Computed values

Within ωB97X-D3(BJ), gaseous As(NH2)2 (name: diamidoarsenic) is found to have a r(As-N) (center to ligand) of 1.841 angstrom and an angle between two As–N bonds of 92 °.